Computed values

Ba3FeSbO7 (I4mm, tetragonal) by r2SCAN+U -> gap slope with pressure -24.4 meV/GPa, calculated gap slope with log volume 2.36 eV, calculated least direct gap slope with log volume -1.19 eV, log moment slope with log volume 0.06, hydrostatic bulk modulus 96.7 GPa
ZnScVO4 (C2/m) by r2SCAN+U -> gap slope with pressure -10.8 meV/GPa, calculated gap slope with log volume 1.89 eV, calculated least direct gap slope with log volume 1.27 eV, log moment slope with log volume 0.25, hydrostatic bulk modulus 174 GPa
CsBC3ClF9 (P2_13, cubic) by DFT (r2SCAN) -> gap slope with pressure 107 meV/GPa, calculated gap slope with log volume -1.01 eV, calculated least direct gap slope with log volume -1.12 eV, hydrostatic bulk modulus 9.4 GPa
C4H6Cl2N2OV (P-1, triclinic) by r2SCAN+rVV10 -> gap slope with pressure -52.9 meV/GPa, calculated gap slope with log volume 0.54 eV, calculated least direct gap slope with log volume 0.58 eV, log moment slope with log volume 0.03, hydrostatic bulk modulus 10.2 GPa
GaRuSbO6 (P4_2nm, tetragonal) by DFT (r2SCAN) -> gap slope with pressure -0.1 meV/GPa, calculated gap slope with log volume 0.01 eV, calculated least direct gap slope with log volume -0.18 eV, log moment slope with log volume 0.18, hydrostatic bulk modulus 227 GPa
RbY(SeO3)Cl2 (P-1, triclinic) by DFT (r2SCAN) -> gap slope with pressure -72.5 meV/GPa, calculated gap slope with log volume 1.67 eV, hydrostatic bulk modulus 23.1 GPa
CaYCuSe3 (Cmcm, orthorhombic) by DFT (r2SCAN) -> gap slope with pressure -13.2 meV/GPa, calculated gap slope with log volume 0.70 eV, calculated least direct gap slope with log volume -0.27 eV, hydrostatic bulk modulus 53.2 GPa
RbVBP2O8(OH) (P2_1/c, monoclinic) by r2SCAN+U -> gap slope with pressure 3.5 meV/GPa, calculated gap slope with log volume -0.13 eV, calculated least direct gap slope with log volume -0.13 eV, log moment slope with log volume 0.04, hydrostatic bulk modulus 37.5 GPa